When a complex of As on the Si site and vanadium on the Si site in 4H-silicon carbide (space group #186) (4H polytype, charge +1, spin 1/2, on the hexagonal site of Si and the quasi-cubic site of Si, about Cs symmetry, nucleus: C with 2 Si at 1.90 Å, 1 As at 1.91 Å and 1 V at 2.02 Å, 2.02 Å from the atom with the most spin) is calculated with hybrid DFT (HSE06), the isotropic HFCC for ¹³C is -21.2 MHz, the b(¹³C) (where A∥ = a + 2b) is 0.68 MHz, the net unpaired spin inside the atomic Voronoi polyhedron is -0.009 electrons, the integrated s spin density inside the atomic PAW sphere is -0.003 electrons and the PAW-sphere p spin population of the atom is -0.019 electrons.